Relaxed structures from a DFT study of Ca on Ga's site next to a vacancy of Ga in Ga2O3 (C2/m)

They can include metastable forms and reference structures, such as a clean host or a free molecule. Learned potentials proposed many of the starting structures, and made any amorphous part.

A periodic cell (CaGa66O102, charge +3, net moment 3 μB), relaxed in HSE06:
169
Lattice="-3.3507 -4.5598 -11.2842 -1.3888 -12.1593 5.641 -10.8679 6.0797 -5.6454" pbc="T T T"
Ga -13.526 1.531 -15.273
O -13.082 -4.584 -13.526
O -13.061 -1.505 -13.519
O -13.04 1.54 -13.508
Ga -10.129 -3.007 -13.021
Ga -10.154 0.046 -12.979
O -9.202 -4.538 -12.595
O -9.194 -1.482 -12.636
Ga -13.425 -6.096 -12.374
Ga -13.402 -3.03 -12.403
Ga -13.378 0.023 -12.369
O -11.497 -3.032 -11.755
O -11.501 -6.104 -11.741
O -11.502 0.02 -11.678
O -5.402 -4.551 -11.634
O -13.55 -7.57 -10.913
O -7.46 -6.066 -10.887
O -13.53 -4.579 -10.919
O -7.469 -3.049 -10.896
O -13.53 -1.561 -10.93
Ga -11.597 -4.555 -10.561
Ga -11.664 -7.648 -10.323
Ga -11.663 -1.432 -10.344
Ga -11.689 -10.627 -10.219
Ga -5.56 -6.084 -10.229
Ga -5.572 -3.047 -10.223
Ga -11.673 1.567 -10.238
O -9.756 1.486 -9.956
O -9.806 -7.563 -9.863
O -3.648 -6.06 -9.919
O -9.851 -4.569 -9.782
O -9.816 -1.567 -9.838
Ga -8.797 -9.094 -9.632
Ga -8.777 -6.073 -9.586
Ga -8.779 -3.066 -9.592
Ga -8.789 -0.05 -9.638
O -11.954 -6.038 -9.176
O -11.991 -3.05 -9.22
O -12.058 -12.132 -9.093
O -5.898 -7.606 -9.073
O -5.919 -4.571 -9.065
O -5.918 -1.526 -9.081
O -12.008 0.011 -9.107
O -11.883 3.13 -9.115
O -11.967 -9.048 -9.038
O -8.341 -12.138 -7.855
O -8.349 -0.023 -7.865
O -8.417 -9.059 -7.835
O -8.479 -6.067 -7.776
O -8.391 -3.088 -7.806
Ca -12.159 -4.504 -7.417
Ga -5.435 -13.691 -7.254
Ga -5.43 -10.661 -7.329
Ga -11.603 -9.057 -7.253
Ga -5.36 -7.615 -7.324
Ga -5.392 -4.568 -7.314
Ga -5.412 -1.516 -7.325
Ga -11.62 -0.042 -7.324
Ga -11.559 3.032 -7.303
O -4.437 -12.173 -7.019
O -10.588 -10.579 -7.014
O -4.418 -9.153 -7.034
O -4.403 -6.082 -7.018
O -4.439 -3.039 -7.025
O -10.569 -1.573 -6.983
O -10.605 1.485 -7.045
O -10.566 4.549 -7.008
Ga -8.668 -13.661 -6.691
Ga -8.657 -10.633 -6.703
Ga -2.556 -3.036 -6.708
Ga -8.586 -1.525 -6.673
Ga -8.699 1.505 -6.713
Ga -8.517 -7.598 -6.623
Ga -8.543 -4.556 -6.582
O -10.608 -7.643 -6.301
O -10.448 -4.612 -6.102
O -6.799 -13.691 -5.996
O -6.761 -10.662 -6.031
O -12.95 -9.078 -6.005
O -6.674 -7.633 -6.014
O -6.701 -4.565 -5.989
O -6.732 -1.494 -6.022
O -6.81 1.543 -6.046
O -13.064 -6.015 -5.912
O -8.843 -12.167 -5.286
O -8.721 -9.169 -5.274
O -2.667 -4.55 -5.279
O -2.788 -1.538 -5.266
O -8.828 0.009 -5.301
O -8.849 3.047 -5.315
O -8.603 -6.166 -5.23
O -8.681 -2.96 -5.247
O -10.922 -7.643 -4.876
Ga -13.207 -7.522 -4.685
O -10.792 -4.582 -4.708
Ga -6.955 -12.17 -4.603
Ga -6.868 -9.144 -4.592
Ga -6.864 -3.034 -4.572
Ga -6.964 0.011 -4.628
Ga -6.977 3.064 -4.629
Ga -6.8 -6.098 -4.544
O -11.104 -1.518 -4.447
O -5.043 -15.2 -4.279
O -5.038 -12.173 -4.294
O -4.985 -9.123 -4.287
O -4.942 -6.08 -4.262
O -11.165 1.542 -4.291
O -5.005 -3.056 -4.237
O -5.094 0 -4.237
Ga -4.058 -13.689 -3.98
Ga -4.062 -10.662 -4.015
Ga -10.053 -9.257 -4.032
Ga -3.99 -7.613 -3.967
Ga -9.934 -6.136 -4.03
Ga -3.979 -4.552 -3.962
Ga -10.037 -2.933 -4.024
Ga -4.091 -1.501 -3.95
Ga -10.184 0.031 -4.018
Ga -10.182 3.061 -4.006
O -7.293 1.539 -3.478
O -7.273 -10.648 -3.447
O -7.226 -7.621 -3.429
O -7.259 -4.569 -3.427
O -7.267 -1.512 -3.449
O -9.779 -9.098 -2.262
O -9.812 -6.109 -2.262
O -3.598 -13.669 -2.213
O -3.562 -10.635 -2.235
O -3.57 -7.605 -2.194
O -3.539 -4.549 -2.189
O -9.767 -3.078 -2.244
O -3.597 -1.498 -2.187
O -3.626 1.533 -2.198
Ga -6.835 -10.636 -1.669
Ga -6.795 -4.558 -1.661
Ga -6.761 -1.517 -1.711
Ga -6.811 -7.6 -1.648
O -5.841 -12.147 -1.396
O -5.841 -9.124 -1.372
O -5.825 -6.077 -1.37
O -11.95 -4.564 -1.353
O -5.82 -3.041 -1.343
Ga -3.973 -12.171 -1.038
Ga -3.966 -9.077 -0.999
Ga -10.069 -7.615 -1.034
Ga -3.922 -6.077 -1.039
Ga -10.073 -4.571 -1.042
Ga -3.908 -3.035 -1.034
Ga -3.93 0.015 -1.025
O -8.194 -7.578 -0.393
O -2.047 -6.097 -0.365
O -8.179 -4.56 -0.389
O -2.038 -3.024 -0.363
O -2.182 -9.19 -0.241
O -4.273 -10.638 0.391
O -4.131 -7.56 0.375
O -10.209 -6.047 0.353
O -4.093 -4.545 0.378
Ga -2.207 -7.666 1.004
Ga -2.209 -4.576 1.048
Ga -2.475 -10.638 1.06
O -6.487 -9.064 1.387
O -6.444 -6.044 1.368
Ga -5.569 -10.609 1.695
Ga -5.46 -7.567 1.66
O -2.363 -12.152 2.233
O -2.503 -6.121 2.179
O -2.472 -9.157 2.256
Ga -2.069 -12.168 4.039

A periodic cell (CaGa66O102, charge +2, net moment 4 μB), relaxed in HSE06:
169
Lattice="-3.3507 -4.5598 -11.2842 -1.3888 -12.1593 5.641 -10.8679 6.0797 -5.6454" pbc="T T T"
Ga -13.515 1.531 -15.275
O -13.09 -4.581 -13.521
O -13.068 -1.511 -13.516
O -13.04 1.538 -13.507
Ga -10.128 -3.011 -13.012
Ga -10.16 0.044 -12.979
O -9.202 -4.54 -12.582
O -9.199 -1.484 -12.629
Ga -13.435 -6.097 -12.373
Ga -13.417 -3.031 -12.395
Ga -13.383 0.022 -12.371
O -11.501 -3.036 -11.75
O -11.498 -6.104 -11.747
O -11.507 0.006 -11.679
O -5.402 -4.551 -11.625
O -13.557 -7.565 -10.93
O -7.46 -6.069 -10.884
O -13.538 -4.579 -10.916
O -7.469 -3.049 -10.885
O -13.54 -1.572 -10.925
Ga -11.597 -4.563 -10.56
Ga -11.667 -7.664 -10.338
Ga -11.667 -1.439 -10.338
Ga -11.696 -10.648 -10.242
Ga -5.557 -6.083 -10.226
Ga -5.566 -3.046 -10.22
Ga -11.673 1.566 -10.239
O -3.644 -6.06 -9.917
O -9.771 1.493 -9.942
O -9.81 -7.572 -9.827
O -9.853 -4.569 -9.772
O -9.814 -1.558 -9.832
Ga -8.785 -9.107 -9.625
Ga -8.772 -6.072 -9.577
Ga -8.782 -3.061 -9.581
Ga -8.793 -0.026 -9.63
O -11.991 -6.05 -9.205
O -11.989 -3.062 -9.214
O -12.061 -12.147 -9.094
O -12.03 -9.093 -9.107
O -5.889 -7.607 -9.076
O -5.903 -4.566 -9.061
O -5.909 -1.527 -9.076
O -12.017 -0.001 -9.105
O -11.975 3.091 -9.105
O -8.315 -9.097 -7.856
O -8.342 -0.029 -7.858
O -8.342 -12.141 -7.848
O -8.374 -6.042 -7.795
O -8.393 -3.09 -7.796
Ca -12.153 -4.544 -7.417
Ga -5.435 -13.693 -7.256
Ga -5.454 -10.657 -7.327
Ga -11.603 -9.057 -7.334
Ga -5.387 -7.615 -7.317
Ga -5.388 -4.567 -7.307
Ga -5.393 -1.519 -7.322
Ga -11.615 -0.043 -7.326
Ga -11.568 3.024 -7.316
O -4.452 -12.165 -7.016
O -10.591 -10.582 -7.043
O -4.436 -9.152 -7.031
O -10.54 -7.545 -6.978
O -4.411 -6.09 -7.016
O -4.421 -3.042 -7.021
O -10.562 -1.569 -6.978
O -10.603 1.482 -7.041
O -10.574 4.543 -7.016
Ga -8.674 -13.658 -6.683
Ga -8.676 -10.623 -6.697
Ga -8.559 -7.603 -6.66
Ga -2.523 -3.027 -6.69
Ga -8.58 -1.527 -6.666
Ga -8.688 1.507 -6.715
Ga -8.546 -4.567 -6.567
O -10.452 -4.571 -6.094
O -6.799 -13.692 -5.994
O -6.781 -10.657 -6.018
O -12.901 -9.087 -6.022
O -6.702 -7.634 -6.009
O -6.698 -4.563 -5.982
O -6.716 -1.497 -6.023
O -6.79 1.527 -6.032
O -13.041 -5.997 -5.896
O -8.849 -12.168 -5.282
O -8.801 -9.134 -5.288
O -2.666 -4.564 -5.288
O -2.723 -1.544 -5.27
O -8.815 0.007 -5.295
O -8.843 3.039 -5.307
O -8.655 -6.178 -5.236
O -8.666 -2.952 -5.241
Ga -13.054 -7.521 -4.651
O -10.795 -4.57 -4.7
Ga -6.958 -12.168 -4.6
Ga -6.919 -9.139 -4.598
Ga -6.838 -6.105 -4.554
Ga -6.843 -3.032 -4.574
Ga -6.94 0.004 -4.628
Ga -6.975 3.054 -4.627
O -11.09 -7.613 -4.456
O -11.097 -1.519 -4.449
O -5.034 -15.198 -4.283
O -5.04 -12.176 -4.292
O -5.012 -9.127 -4.287
O -4.962 -6.082 -4.267
O -11.161 1.537 -4.291
O -4.978 -3.047 -4.238
O -5.064 -0.018 -4.233
Ga -4.049 -13.687 -3.98
Ga -4.075 -10.658 -4.008
Ga -10.167 -9.159 -4.017
Ga -4.016 -7.619 -3.973
Ga -10.02 -6.195 -4.024
Ga -3.979 -4.562 -3.968
Ga -10.029 -2.941 -4.027
Ga -4.023 -1.507 -3.958
Ga -10.176 0.028 -4.019
Ga -10.18 3.059 -4.008
O -7.277 1.527 -3.472
O -7.276 -10.65 -3.446
O -7.238 -7.622 -3.428
O -7.242 -4.563 -3.436
O -7.253 -1.513 -3.448
O -3.58 -13.669 -2.216
O -3.561 -10.64 -2.233
O -9.745 -9.127 -2.239
O -3.581 -7.61 -2.201
O -9.757 -6.086 -2.245
O -3.554 -4.561 -2.19
O -9.772 -3.067 -2.245
O -3.601 -1.502 -2.175
O -3.637 1.535 -2.187
Ga -6.828 -10.642 -1.67
Ga -6.816 -7.605 -1.652
Ga -6.793 -4.563 -1.671
Ga -6.752 -1.52 -1.71
O -5.823 -12.15 -1.395
O -5.841 -9.126 -1.374
O -5.83 -6.084 -1.37
O -11.95 -4.568 -1.367
O -5.82 -3.046 -1.329
Ga -10.066 -7.618 -1.063
Ga -10.065 -4.583 -1.062
Ga -3.949 -12.188 -1.012
Ga -3.962 -9.085 -1.003
Ga -3.926 -6.086 -1.041
Ga -3.906 -3.042 -1.035
Ga -3.928 0.013 -1.018
O -8.187 -7.586 -0.387
O -2.046 -6.1 -0.37
O -8.173 -4.554 -0.405
O -2.038 -3.03 -0.36
O -2.181 -9.189 -0.248
O -10.217 -6.064 0.339
O -4.274 -10.631 0.386
O -4.133 -7.56 0.376
O -4.092 -4.548 0.373
Ga -2.2 -7.668 0.996
Ga -2.205 -4.578 1.047
Ga -2.478 -10.637 1.065
O -6.482 -9.07 1.394
O -6.446 -6.048 1.367
Ga -5.562 -10.615 1.7
Ga -5.459 -7.569 1.665
O -2.496 -6.125 2.174
O -2.474 -12.131 2.255
O -2.476 -9.148 2.254
Ga -2.078 -12.171 4.031

A periodic cell (CaGa66O102, charge +2, net moment 2 μB), relaxed in HSE06:
169
Lattice="-3.3507 -4.5598 -11.2842 -1.3888 -12.1593 5.641 -10.8679 6.0797 -5.6454" pbc="T T T"
Ga -13.533 1.493 -15.28
O -13.027 -4.577 -13.467
O -13.041 -1.519 -13.509
O -13.025 1.53 -13.513
Ga -10.141 -0.085 -12.977
Ga -10.16 -3.216 -12.904
O -9.209 -1.624 -12.647
Ga -13.369 -3.031 -12.352
Ga -13.371 -6.085 -12.329
O -9.137 -4.627 -12.347
Ga -13.345 0.006 -12.349
O -11.474 -0.032 -11.661
O -5.363 -4.568 -11.644
O -11.515 -3.106 -11.601
Ga -9.458 -6.245 -11.401
O -11.394 -6.014 -11.384
O -7.454 -6.162 -11.104
O -13.554 -7.571 -10.905
O -13.665 -4.592 -10.914
O -7.385 -3.037 -10.9
O -13.534 -1.548 -10.925
Ga -11.706 -10.658 -10.284
Ga -5.515 -3.057 -10.259
Ga -11.627 -1.556 -10.264
Ga -11.725 -7.589 -10.164
Ga -5.653 -6.106 -10.24
Ga -11.934 -4.599 -10.188
Ga -11.673 1.504 -10.235
Ga -8.868 -9.11 -9.989
O -9.753 1.511 -9.963
O -9.795 -7.558 -9.935
O -3.684 -6.09 -9.911
O -9.713 -1.6 -9.88
Ga -8.808 -0.017 -9.606
O -9.17 -4.891 -9.458
Ga -8.557 -2.981 -9.515
O -12.025 -12.169 -9.1
O -12.023 -9.133 -9.077
O -5.937 -4.576 -9.089
O -11.911 -3.095 -9.071
O -5.928 -1.548 -9.071
O -11.954 -0.034 -9.099
O -11.933 3.052 -9.089
O -5.987 -7.61 -9.026
O -12.065 -6.068 -8.962
O -8.705 -5.496 -8.42
O -8.335 -9.46 -8.167
O -8.38 -12.24 -7.836
O -8.327 0.047 -7.84
O -8.314 -2.931 -7.73
Ga -5.44 -13.672 -7.293
Ga -5.399 -10.657 -7.308
Ga -11.682 -9.215 -7.298
Ga -5.303 -7.596 -7.299
Ga -5.409 -4.553 -7.337
Ga -11.578 -3.002 -7.266
Ga -5.452 -1.507 -7.306
Ga -11.572 0.012 -7.305
Ga -11.526 3.05 -7.298
Ga -11.675 -6.003 -7.212
O -10.568 -10.661 -7.072
Ca -8.576 -7.477 -7.077
O -10.538 4.569 -7.051
O -4.421 -12.173 -7.021
O -4.392 -9.146 -7.035
O -4.382 -6.045 -7.038
O -10.59 -4.533 -6.967
O -4.453 -3.027 -7.022
O -10.58 -1.499 -6.985
O -10.566 1.519 -7.012
O -10.799 -7.613 -6.831
Ga -8.686 -13.761 -6.69
Ga -2.557 -3.044 -6.708
Ga -8.668 1.575 -6.712
Ga -8.677 -10.781 -6.614
Ga -8.678 -1.405 -6.632
Ga -8.724 -4.332 -6.503
O -6.772 -10.657 -6.054
O -6.788 -4.55 -6.074
O -6.778 -13.689 -6.004
O -12.956 -9.142 -5.987
O -6.639 -7.572 -6.015
O -6.766 -1.491 -5.985
O -6.791 1.543 -6.018
O -12.982 -6.046 -5.948
O -8.795 -9.222 -5.375
O -8.807 -5.915 -5.361
O -8.844 -12.208 -5.258
O -2.677 -4.575 -5.294
O -2.728 -1.519 -5.301
O -8.828 3.039 -5.299
O -8.832 -2.928 -5.175
O -8.828 0.011 -5.235
Ga -6.949 -9.102 -4.66
Ga -6.961 -12.19 -4.585
Ga -13.147 -7.596 -4.605
O -11.064 -7.585 -4.555
Ga -6.911 -6.085 -4.644
Ga -6.893 -3.04 -4.607
Ga -6.926 0.048 -4.623
Ga -6.946 3.03 -4.585
O -5.021 -15.21 -4.26
O -5.068 -12.192 -4.264
O -5.053 -9.109 -4.285
O -5.013 -6.084 -4.291
O -11.165 -4.529 -4.279
O -5.023 -3.05 -4.278
O -11.192 -1.487 -4.242
O -5.055 -0.008 -4.227
O -11.171 1.531 -4.244
Ga -10.092 -9.164 -4.071
Ga -4.044 -13.685 -3.974
Ga -4.147 -10.65 -3.959
Ga -4.032 -7.609 -4.005
Ga -10.109 -6.009 -4.044
Ga -4.025 -4.576 -4.017
Ga -4.056 -1.521 -4.004
Ga -10.175 3.054 -4
Ga -10.227 -2.999 -3.917
Ga -10.185 0.018 -3.948
O -7.278 -10.633 -3.47
O -7.339 -7.581 -3.492
O -7.26 -4.548 -3.487
O -7.284 -1.509 -3.427
O -7.248 1.492 -3.404
O -9.741 -9.09 -2.28
O -9.732 -6.071 -2.266
O -3.481 -4.588 -2.276
O -3.444 -1.537 -2.304
O -3.587 -13.667 -2.2
O -3.611 -10.632 -2.206
O -3.568 -7.614 -2.228
O -9.678 -3.024 -2.178
O -3.584 1.467 -2.211
Ga -6.842 -10.602 -1.69
Ga -6.835 -7.546 -1.714
Ga -6.84 -4.467 -1.711
O -5.872 -12.135 -1.37
O -5.859 -9.08 -1.407
O -5.84 -6.025 -1.43
O -11.949 -4.543 -1.372
O -5.75 -3.048 -1.345
Ga -3.811 -3.059 -1.164
Ga -10.031 -7.585 -1.089
Ga -3.916 -6.085 -1.106
Ga -10.042 -4.557 -1.053
Ga -3.86 -0.073 -1.094
Ga -3.977 -12.144 -1.046
Ga -3.959 -9.108 -1.041
O -2.063 -9.116 -0.356
O -8.183 -7.593 -0.412
O -2.034 -6.096 -0.364
O -8.171 -4.554 -0.387
O -1.987 -3.064 -0.349
O -10.227 -6.076 0.337
O -4.035 -4.594 0.263
O -4.123 -10.628 0.372
O -4.109 -7.591 0.355
Ga -2.235 -7.584 1.041
Ga -2.204 -4.56 1.043
Ga -2.237 -10.62 1.075
O -6.461 -6.107 1.286
O -6.433 -9.118 1.358
Ga -5.458 -10.634 1.666
Ga -5.442 -7.598 1.664
O -2.475 -12.171 2.212
O -2.555 -9.105 2.215
O -2.575 -6.058 2.217
Ga -2.056 -12.152 3.996

A periodic cell (CaGa66O102, charge +1, net moment 3 μB), relaxed in HSE06:
169
Lattice="-3.3507 -4.5598 -11.2842 -1.3888 -12.1593 5.641 -10.8679 6.0797 -5.6454" pbc="T T T"
Ga -13.518 1.531 -15.262
O -13.092 -4.586 -13.546
O -13.067 -1.508 -13.534
O -13.043 1.527 -13.495
Ga -10.138 -3.008 -13.01
Ga -10.182 0.039 -12.95
O -9.191 -1.483 -12.652
O -9.186 -4.532 -12.618
Ga -13.432 -6.079 -12.359
Ga -13.403 -3.033 -12.408
Ga -13.376 -0.002 -12.341
O -11.521 -3.049 -11.794
O -11.508 -6.086 -11.708
O -5.401 -4.55 -11.629
O -11.509 0.002 -11.643
O -13.581 -4.618 -10.975
O -13.567 -1.522 -10.97
O -13.565 -7.579 -10.928
O -7.445 -6.08 -10.894
O -7.47 -3.045 -10.884
Ga -11.647 -4.478 -10.463
Ga -11.668 -7.631 -10.329
Ga -11.701 -10.638 -10.23
Ga -5.554 -6.082 -10.232
Ga -5.576 -3.043 -10.218
Ga -11.707 -1.543 -10.215
Ga -11.667 1.531 -10.244
O -3.645 -6.056 -9.928
O -9.788 -1.536 -9.869
O -9.763 1.496 -9.936
O -9.803 -7.579 -9.82
O -9.809 -4.602 -9.835
Ga -8.785 -9.11 -9.62
Ga -8.76 -6.081 -9.583
Ga -8.823 -3.065 -9.589
Ga -8.785 -0.025 -9.636
O -12.025 -3.095 -9.25
O -12 -6.058 -9.156
O -12.057 -12.141 -9.082
O -12.027 -9.083 -9.105
O -5.886 -7.605 -9.079
O -5.905 -4.565 -9.064
O -5.903 -1.521 -9.072
O -12.028 -0.01 -9.08
O -11.962 3.08 -9.116
O -8.306 -9.104 -7.852
O -8.335 -0.027 -7.86
O -8.331 -12.142 -7.844
O -8.362 -6.048 -7.794
O -8.41 -3.09 -7.799
Ca -12.142 -4.368 -7.475
Ga -5.44 -13.698 -7.259
Ga -5.445 -10.657 -7.324
Ga -11.597 -9.058 -7.334
Ga -5.379 -7.611 -7.319
Ga -5.393 -4.565 -7.308
Ga -5.388 -1.516 -7.316
Ga -11.612 -0.046 -7.31
Ga -11.566 3.019 -7.329
O -4.457 -12.174 -7.032
O -10.589 -10.588 -7.041
O -4.43 -9.149 -7.045
O -10.523 -7.559 -6.968
O -4.414 -6.082 -7.027
O -4.423 -3.042 -7.018
O -10.596 1.481 -7.039
O -10.574 4.541 -7.022
O -10.568 -1.568 -6.927
Ga -8.677 -13.66 -6.676
Ga -8.672 -10.626 -6.691
Ga -8.551 -7.604 -6.658
Ga -2.522 -3.034 -6.684
Ga -8.582 -1.528 -6.673
Ga -8.68 1.508 -6.719
Ga -8.554 -4.568 -6.571
O -10.46 -4.582 -6.102
O -6.796 -13.691 -5.99
O -6.77 -10.651 -6.014
O -12.897 -9.084 -6.027
O -6.695 -7.633 -6.008
O -6.703 -4.558 -5.982
O -6.718 -1.497 -6.02
O -6.788 1.53 -6.034
O -13.031 -5.981 -5.91
O -8.834 -12.158 -5.284
O -8.793 -9.133 -5.284
O -2.669 -4.552 -5.279
O -2.718 -1.542 -5.272
O -8.812 0.01 -5.299
O -8.842 3.045 -5.31
O -8.652 -6.175 -5.231
O -8.669 -2.951 -5.235
Ga -13.049 -7.521 -4.668
O -10.799 -4.567 -4.705
Ga -6.946 -12.163 -4.598
Ga -6.906 -9.136 -4.595
Ga -6.833 -6.1 -4.552
Ga -6.848 -3.024 -4.565
Ga -6.94 0.006 -4.621
Ga -6.977 3.062 -4.619
O -11.084 -7.609 -4.456
O -11.102 -1.517 -4.459
O -5.04 -15.2 -4.278
O -5.034 -12.167 -4.285
O -5.002 -9.121 -4.282
O -4.961 -6.082 -4.261
O -11.163 1.539 -4.304
O -4.981 -3.041 -4.238
O -5.061 -0.015 -4.239
Ga -4.055 -13.687 -3.982
Ga -4.047 -10.647 -4.015
Ga -10.163 -9.156 -4.017
Ga -3.989 -7.619 -3.978
Ga -10.021 -6.187 -4.023
Ga -3.984 -4.558 -3.967
Ga -10.034 -2.937 -4.023
Ga -4.019 -1.502 -3.961
Ga -10.178 0.03 -4.031
Ga -10.183 3.062 -4.015
O -7.273 1.531 -3.478
O -7.271 -10.646 -3.443
O -7.238 -7.618 -3.426
O -7.24 -4.558 -3.432
O -7.254 -1.507 -3.435
O -3.588 -13.677 -2.217
O -3.579 -10.636 -2.225
O -9.74 -9.12 -2.238
O -3.607 -7.595 -2.192
O -9.76 -6.077 -2.241
O -3.568 -4.551 -2.187
O -9.773 -3.06 -2.242
O -3.587 -1.497 -2.181
O -3.621 1.54 -2.189
Ga -6.821 -10.642 -1.667
Ga -6.799 -4.547 -1.663
Ga -6.781 -1.501 -1.68
Ga -6.82 -7.595 -1.649
O -5.817 -12.15 -1.388
O -5.852 -9.117 -1.367
O -5.841 -6.071 -1.361
O -11.952 -4.572 -1.366
O -5.827 -3.028 -1.327
Ga -10.067 -7.612 -1.06
Ga -10.067 -4.57 -1.05
Ga -3.926 -12.181 -1.03
Ga -3.975 -9.079 -1.002
Ga -3.935 -6.077 -1.038
Ga -3.909 -3.03 -1.036
Ga -3.929 0.018 -1.021
O -8.19 -7.579 -0.382
O -2.054 -6.091 -0.365
O -8.176 -4.544 -0.397
O -2.033 -3.034 -0.369
O -2.198 -9.162 -0.24
O -10.221 -6.063 0.347
O -4.274 -10.621 0.387
O -4.145 -7.549 0.384
O -4.095 -4.544 0.375
Ga -2.47 -10.641 1.047
Ga -2.214 -7.662 1.005
Ga -2.207 -4.575 1.043
O -6.483 -9.07 1.392
O -6.45 -6.047 1.375
Ga -5.558 -10.613 1.702
Ga -5.467 -7.569 1.676
O -2.466 -12.135 2.247
O -2.498 -6.12 2.177
O -2.472 -9.156 2.25
Ga -2.08 -12.173 4.025

A periodic cell (CaGa66O102, net moment 2 μB), relaxed in HSE06:
169
Lattice="-3.3507 -4.5598 -11.2842 -1.3888 -12.1593 5.641 -10.8679 6.0797 -5.6454" pbc="T T T"
Ga -13.516 1.498 -15.278
O -13.042 -4.573 -13.476
O -13.059 -1.524 -13.506
O -13.039 1.522 -13.505
Ga -10.158 -0.077 -12.972
Ga -10.163 -3.214 -12.901
O -9.221 -1.62 -12.648
Ga -13.401 -3.033 -12.352
Ga -13.368 -6.088 -12.335
O -9.145 -4.625 -12.335
Ga -13.365 0.002 -12.343
O -11.494 -0.049 -11.656
O -5.36 -4.559 -11.643
O -11.527 -3.1 -11.61
Ga -9.472 -6.266 -11.414
O -11.418 -6.005 -11.417
O -7.451 -6.152 -11.1
O -13.557 -7.57 -10.919
O -13.687 -4.567 -10.931
O -7.387 -3.029 -10.895
O -13.554 -1.553 -10.923
Ga -11.692 -10.656 -10.286
Ga -5.511 -3.044 -10.264
Ga -11.633 -1.551 -10.268
Ga -5.641 -6.098 -10.244
Ga -11.951 -4.593 -10.211
Ga -11.668 1.51 -10.244
Ga -11.721 -7.592 -10.145
O -9.807 -7.575 -10.02
O -3.675 -6.08 -9.907
O -9.712 -1.591 -9.882
O -9.767 1.509 -9.924
Ga -8.82 -9.115 -9.767
Ga -8.785 -0.005 -9.632
O -9.176 -4.891 -9.463
Ga -8.567 -2.982 -9.516
O -12.035 -12.18 -9.099
O -12.082 -9.164 -9.114
O -5.926 -4.563 -9.089
O -11.913 -3.09 -9.082
O -5.917 -1.535 -9.08
O -11.974 -0.037 -9.103
O -11.987 3.033 -9.084
O -5.941 -7.587 -9.043
O -12.132 -6.035 -9.003
O -8.694 -5.506 -8.437
O -8.263 -9.365 -8.064
O -8.372 -12.231 -7.858
O -8.325 0.037 -7.848
O -8.316 -2.942 -7.732
Ga -5.43 -13.675 -7.302
Ga -5.435 -10.656 -7.316
Ga -11.631 -9.176 -7.334
Ga -5.346 -7.596 -7.292
Ga -11.639 -6.061 -7.258
Ga -5.402 -4.547 -7.335
Ga -11.572 -3.021 -7.277
Ga -5.433 -1.504 -7.317
Ga -11.579 0.005 -7.314
Ga -11.537 3.04 -7.308
O -10.766 -7.614 -7.108
O -4.426 -12.168 -7.027
O -10.61 -10.681 -7.047
O -4.422 -9.144 -7.041
Ca -8.62 -7.508 -7.041
O -4.398 -6.051 -7.033
O -10.587 -4.545 -6.986
O -4.436 -3.024 -7.027
O -10.58 -1.507 -6.999
O -10.57 1.51 -7.013
O -10.555 4.558 -7.022
Ga -8.677 -10.657 -6.753
Ga -8.695 -13.718 -6.684
Ga -2.526 -3.038 -6.698
Ga -8.667 1.565 -6.711
Ga -8.674 -1.413 -6.641
Ga -8.732 -4.351 -6.497
O -6.787 -4.543 -6.076
O -6.771 -13.693 -6.014
O -6.771 -10.672 -6.029
O -12.926 -9.148 -5.995
O -6.638 -7.553 -5.975
O -12.948 -6.04 -5.962
O -6.754 -1.492 -5.997
O -6.78 1.526 -6.009
O -8.844 -12.198 -5.291
O -8.812 -9.218 -5.317
O -8.816 -5.899 -5.319
O -2.679 -4.578 -5.293
O -2.688 -1.518 -5.301
O -8.829 3.02 -5.284
O -8.819 -2.931 -5.182
O -8.823 0.001 -5.24
Ga -6.974 -12.165 -4.62
Ga -6.981 -9.103 -4.648
Ga -13.054 -7.602 -4.591
Ga -6.925 -6.086 -4.626
Ga -6.873 -3.048 -4.612
Ga -6.908 0.042 -4.63
Ga -6.95 3.028 -4.58
O -5.012 -15.207 -4.262
O -5.069 -12.194 -4.264
O -5.07 -9.106 -4.272
O -11.124 -7.591 -4.318
O -5.013 -6.072 -4.284
O -11.163 -4.538 -4.274
O -4.997 -3.04 -4.294
O -11.167 -1.509 -4.27
O -11.172 1.527 -4.259
O -5.035 -0.014 -4.223
Ga -4.035 -13.68 -3.979
Ga -4.158 -10.647 -3.961
Ga -10.14 -9.128 -4.042
Ga -4.05 -7.605 -3.998
Ga -10.153 -6.059 -4.022
Ga -4.017 -4.571 -4.002
Ga -4.012 -1.52 -4.004
Ga -10.194 0.012 -3.96
Ga -10.186 3.051 -4
Ga -10.211 -3.02 -3.925
O -7.269 -10.641 -3.453
O -7.339 -7.579 -3.468
O -7.231 -4.538 -3.477
O -7.284 -1.512 -3.445
O -7.24 1.478 -3.404
O -3.493 -4.588 -2.256
O -3.443 -1.53 -2.29
O -3.581 -13.666 -2.205
O -3.622 -10.627 -2.207
O -9.722 -9.111 -2.244
O -3.578 -7.608 -2.223
O -9.714 -6.066 -2.245
O -9.681 -3.024 -2.185
O -3.601 1.483 -2.198
Ga -6.83 -10.611 -1.682
Ga -6.84 -7.549 -1.698
Ga -6.82 -4.465 -1.687
O -5.851 -12.139 -1.358
O -5.86 -9.082 -1.394
O -5.838 -6.033 -1.438
O -11.945 -4.55 -1.375
O -5.745 -3.015 -1.408
Ga -10.036 -7.589 -1.094
Ga -3.931 -6.077 -1.072
Ga -10.03 -4.564 -1.056
Ga -3.821 -3.061 -1.139
Ga -3.866 -0.064 -1.085
Ga -3.943 -12.15 -1.038
Ga -3.956 -9.104 -1.042
O -2.056 -9.117 -0.366
O -8.184 -7.607 -0.4
O -2.038 -6.101 -0.376
O -8.176 -4.559 -0.405
O -1.99 -3.067 -0.351
O -10.229 -6.093 0.331
O -4.062 -4.589 0.3
O -4.115 -10.627 0.372
O -4.105 -7.602 0.353
Ga -2.216 -7.596 1.031
Ga -2.223 -10.635 1.065
Ga -2.227 -4.563 1.057
O -6.455 -6.104 1.269
O -6.433 -9.125 1.356
Ga -5.446 -10.633 1.672
Ga -5.454 -7.59 1.651
O -2.518 -12.161 2.216
O -2.542 -9.115 2.206
O -2.504 -6.094 2.19
Ga -2.057 -12.158 3.986
